When a Sr-for-La substitution (Sr_La) in LuLaCs2S4 (space group No. 164) (on 1 of 4 sublattice sites) is calculated with DFT (r2SCAN), the energy of substitution is 2.78 eV.
We ran AM05 on an Au-for-Pt substitution (Au_Pt) (next to 5 Pt, 8 Sc and 1 Zn) in ZnPt4Sc5 (space group No. 123) (on 1 of 16 sublattice sites) (remark: doubtful: it includes the strain energy of another functional's geometry) and found that its energy of substitution is 0.81 eV.
We ran DFT-PBEsol on a vanadium-for-Ta substitution in ordered Ta0.25Nb0.75C (space group No. 221) (on 1 of 4 sublattice sites) (remark: doubtful) and found that its energy of substitution is 0.74 eV.
We ran r2SCAN-L on a Zn-for-Mg substitution (Zn_Mg) (site 1 of 2) in ordered Mg0.5Hg0.5S (space group No. 1) (on 1 of 8 sublattice sites) (remark: doubtful: it includes the strain energy of another functional's geometry) and found that its energy of substitution is 1.35 eV.
When a Hg-for-In substitution (Hg_In) in InAt3 (space group No. 12) (on 1 of 8 sublattice sites) is calculated with HSE06+D3(BJ), the energy of substitution is 1.87 eV.
When an I-for-S substitution (I_S) (site 1 of 3) in CdPb5S3Se3 (space group No. 25) (on 1 of 6 sublattice sites) is calculated with r2SCAN+SOC (remark: doubtful: it includes the strain energy of another functional's geometry), the energy of substitution is 0.53 eV.
We ran DFT (r2SCAN) on Au substituting for Mg in MgLaNO (space group Pmc21) (1 in 8) and found that its energy of substitution is 3.32 eV.
We ran MACE-MPA-0+D3(BJ) (machine-learned potential) on an Au-for-Cu substitution (Au_Cu) in stannite-type SnZnCu2Se4 (on 1 of 8 sublattice sites) and found that its energy of substitution is 0.69 eV.
When a H-for-O substitution (H_O) in SnSc3O (space group No. 221) (on 1 of 8 sublattice sites) is calculated with DFT (r2SCAN), the energy of substitution is 4.84 eV.
When Sb substituting for Ge (site 2 of 2) in Co2GeSi (space group R3) (1 in 8) is calculated with r2SCAN+rVV10 (remark: doubtful: it includes the strain energy of another functional's geometry), the energy of substitution is 1.52 eV.
When a Ta-for-Ti substitution (Ta_Ti) in Al7Ti (space group No. 10) (on 1 of 4 sublattice sites) is calculated with r2SCAN+SOC, the energy of substitution is 0.41 eV.
We ran r2SCAN+rVV10 on a Sn-for-Ga substitution (Sn_Ga) in perovskite GaYO3 (on 1 of 8 sublattice sites) and found that its energy of substitution is 3.67 eV.
When Br substituting for Se in Ag3NO3Se (space group R3c) (1 in 4) is calculated with WC (remark: doubtful: it includes the strain energy of another functional's geometry), the energy of substitution is 2.19 eV.
We ran DFT (r2SCAN) on a Pb-for-Li substitution (Pb_Li) in hexagonal MnLiBO3 (on 1 of 6 sublattice sites) (remark: not the ground state) and found that its energy of substitution is 5.36 eV.
When As substituting for Si (next to 4 C) in Si2C (space group I-4m2) (1 in 20) is calculated with hybrid DFT (HSE06), the energy of substitution is 3.05 eV.
We ran BEEF-vdW on a Zr-for-Ni substitution (Zr_Ni) in Cu3Au-type InNi3 (on 1 of 24 sublattice sites) (remark: doubtful: it includes the strain energy of another functional's geometry) and found that its energy of substitution is -0.71 eV.
We ran PET-MAD-S 1.6 (machine-learned potential) on a Bi-for-Hg substitution (Bi_Hg) in SnHgCu2Te4 (space group No. 121) (on 1 of 4 sublattice sites) and found that its energy of substitution is 0.95 eV.
When a Mn-for-Mo substitution (Mn_Mo) (15-fold site) in Ni3Mo4 (space group No. 65) (on 1 of 16 sublattice sites) is calculated with r2SCAN+rVV10 (remark: doubtful: it includes the strain energy of another functional's geometry), the energy of substitution is -0.32 eV.
When Sr substituting for Ca in CaPtGe (space group P213) (1 in 8) is calculated with DFT-PBEsol, the energy of substitution is -0.08 eV.
We ran r2SCAN+rVV10 on an Ag-for-Ru substitution (Ag_Ru) in B2 RuSi (on 1 of 16 sublattice sites) and found that its energy of substitution is 4.21 eV.
When a Rb-for-Ba substitution (Rb_Ba) in cubic BaSi2 (on 1 of 8 sublattice sites) is calculated with PET-MAD-S 1.6 (machine-learned potential), the energy of substitution is 1.36 eV.
We ran SevenNet-l3i5 (machine-learned potential) on a Pb-for-Al substitution (Pb_Al) (site 2 of 2) in Al3Zr12Mg (space group No. 123) (on 1 of 6 sublattice sites) and found that its energy of substitution is 0.62 eV.
When Br substituting for Se in a sheet of Bi2S2Se (1 in 7) is calculated with rMS-RPBEl (remark: doubtful: it includes the strain energy of another functional's geometry), the energy of substitution is 0.42 eV.
When a Sb-for-Si substitution (Sb_Si) in HfGeSiN4 (space group No. 24) (on 1 of 4 sublattice sites) is calculated with PET-OMat-S (machine-learned potential) (remark: doubtful: it relaxed to a cell whose proportions differ from the given one's by over 8%), the energy of substitution is 5.22 eV.
When an In-for-Pd substitution (In_Pd) in Cu2PdSc4Mg (space group No. 166) (on 1 of 4 sublattice sites) is calculated with DFT (r2SCAN), the energy of substitution is 1.06 eV.
We ran DFT-PBEsol on a Ca-for-Cu substitution (Ca_Cu) in T′-CuLa2O4 (on 1 of 5 sublattice sites) and found that its energy of substitution is -4.13 eV.
When an In-for-W substitution (In_W) (6-fold site) in W5Si3 (space group No. 15) (on 1 of 20 sublattice sites) is calculated with DFT-PBEsol, the energy of substitution is 3.02 eV.
We ran hybrid DFT (HSE06) on a Hg-for-Cd substitution (Hg_Cd) in Cd4Pt2Ba (space group No. 136) (on 1 of 16 sublattice sites) and found that its energy of substitution is 0.13 eV.
We ran TM on a Se-for-I substitution (Se_I) (site 2 of 3) in ordered TiBr0.5I2.5 (space group No. 38) (on 1 of 20 sublattice sites) (remark: doubtful: it includes the strain energy of another functional's geometry) and found that its energy of substitution is -0.54 eV.
We ran r2SCAN+D3(BJ)-ATM on a Si-for-P substitution (Si_P) in Ag5PO4Se (space group No. 129) (on 1 of 4 sublattice sites) and found that its energy of substitution is 0.38 eV.
We ran DFT (r2SCAN) on a Ti-for-In substitution (Ti_In) in InAg2BSe4 (space group No. 82) (on 1 of 4 sublattice sites) and found that its energy of substitution is -0.98 eV.
We ran MACE-MPA-0 (machine-learned potential) on an As-for-P substitution (As_P) (6-fold site) in Zn4KP3 (space group No. 166) (on 1 of 12 sublattice sites) and found that its energy of substitution is 0.05 eV.